Calculated properties

HSE12+SOC run on (010) Ir₅Mo surface (space group C2/m), thickness t = 5.8 Å (remark: doubtful: it includes the strain energy of another functional's geometry) finished: surface energy σ = 3.63 J/m2
PET-MAD-S 1.6 (machine-learned potential) run on (100) GaFrP surface (space group Immm), thickness t = 3.9 Å finished: surface energy σ = 0.54 J/m2
PET-MAD-S 1.6 (machine-learned potential) run on (112̄0) PbLi₂F₆ surface (space group P3̄1m), thickness t = 10.1 Å finished: surface energy σ = 0.92 J/m2
GGA-PBEsol run on Ta8W (space group I4/mmm), (100) surface, 4.9 Å film finished: surface energy σ = 2.80 J/m2
HSEsol run on (311) L12 AgPt₃ surface, thickness t = 4.8 Å (remark: doubtful: it includes the strain energy of another functional's geometry) finished: surface energy σ = 1.95 J/m2
HSE run on (100) SnZnTi₂ surface (space group I4/mmm), thickness t = 8.0 Å (remark: doubtful: it includes the strain energy of another functional's geometry) finished: surface energy σ = 1.56 J/m2
optPBE-vdW run on AlSb (space group P42/mnm), (100) surface, 7.5 Å film (remark: doubtful: it includes the strain energy of another functional's geometry) finished: surface energy σ = 0.28 J/m2
rev-vdW-DF2 run on Mg5PdAg4 (space group P4/mmm), (110) surface, 9.2 Å film (remark: doubtful: it includes the strain energy of another functional's geometry) finished: surface energy σ = 1.04 J/m2
HISS run on YbPb (space group P4/mmm), (110) surface, 7.5 Å film (remark: doubtful: it includes the strain energy of another functional's geometry) finished: surface energy σ = 0.57 J/m2
HSE run on (110) CoV₈ surface (space group I4/mmm), thickness t = 18.5 Å (remark: doubtful: it includes the strain energy of another functional's geometry) finished: surface energy σ = 3.00 J/m2
HSE run on (110) Al₄Ni₃Ru₂Ti surface (space group P4mm), thickness t = 6.3 Å (remark: doubtful: it includes the strain energy of another functional's geometry) finished: surface energy σ = 2.08 J/m2
r²SCAN run on (101) ZnRu₂Y₃ surface (space group P4/mmm), thickness t = 12.9 Å finished: surface energy σ = 1.67 J/m2
PET-MAD-S 1.6 (machine-learned potential) run on (100) ordered In₀.₅Al₀.₅As₀.₅Sb₀.₅ surface (space group Pmn2₁), thickness t = 6.5 Å finished: surface energy σ = 0.58 J/m2
r²SCAN run on (110) Hf₅Se₄ surface (space group I4/m), thickness t = 7.3 Å finished: surface energy σ = 0.62 J/m2
TM run on (100) IrB₂ surface (space group Pmmn), thickness t = 4.7 Å finished: surface energy σ = 2.49 J/m2
PET-MAD-S 1.6 (machine-learned potential) run on (112̄0) Ti₄C₂SbP surface (space group P6̄m2), thickness t = 7.9 Å finished: surface energy σ = 2.23 J/m2
HSE run on (100) Pb₂OF₂ surface (space group P4₂/nmc), thickness t = 16.3 Å finished: surface energy σ = 0.25 J/m2
GGA-PBEsol run on (100) Rh₂Mg₂Sr surface (space group P4/mbm), thickness t = 3.9 Å finished: surface energy σ = 1.22 J/m2
PET-OMat-S (machine-learned potential) run on (101) Mo₂W₃Nb surface (space group P4/mmm), thickness t = 12.0 Å finished: surface energy σ = 3.26 J/m2
rev-vdW-DF2 run on YPtAg (space group Cmcm), (010) surface, 4.8 Å film (remark: doubtful: it includes the strain energy of another functional's geometry) finished: surface energy σ = 1.68 J/m2
r²SCAN run on (0001) Co₃Fe₂ surface (space group R3̄m), thickness t = 4.0 Å finished: surface energy σ = 2.90 J/m2
HISS run on (112̄0) PdTi₂N surface (space group R3̄m), thickness t = 7.3 Å (remark: doubtful: it includes the strain energy of another functional's geometry) finished: surface energy σ = 2.16 J/m2
r²SCAN run on (110) NiMoP surface (space group Pnma), thickness t = 9.2 Å finished: surface energy σ = 1.97 J/m2
GGA-PBEsol run on TiIrGe (space group Pnma), (010) surface, 3.9 Å film finished: surface energy σ = 1.90 J/m2
HSE run on SrLaGe4 (space group I-4m2), (100) surface, 4.5 Å film (remark: doubtful: it includes the strain energy of another functional's geometry) finished: surface energy σ = 0.78 J/m2
r2SCAN+rVV10 run on (001) AlCuCr surface (space group P4/nmm), thickness t = 8.4 Å finished: surface energy σ = 2.20 J/m2
HSE run on (100) Al₃PdSr surface (space group I4mm), thickness t = 8.7 Å (remark: doubtful: it includes the strain energy of another functional's geometry) finished: surface energy σ = 1.04 J/m2
HSE12 run on (101̄0) ordered PbS₀.₅Se₀.₂₅Te₀.₂₅ surface (space group R3̄m), thickness t = 3.7 Å (remark: doubtful: it includes the strain energy of another functional's geometry) finished: surface energy σ = 0.39 J/m2
r2SCAN+SOC run on (112̄0) La₃As₂S surface (space group P3̄m1), thickness t = 12.8 Å (remark: doubtful: it includes the strain energy of another functional's geometry) finished: surface energy σ = 1.19 J/m2
GGA-PBEsol run on (001) SnAuPt₄ surface (space group P2₁/m), thickness t = 6.9 Å finished: surface energy σ = 1.20 J/m2
PET-MAD-S 1.6 (machine-learned potential) run on (101̄1) D019 AlTi₃ surface, thickness t = 16.8 Å finished: surface energy σ = 2.40 J/m2
GGA-PBEsol run on (100) V₅Si surface (space group Cmmm), thickness t = 4.1 Å finished: surface energy σ = 2.59 J/m2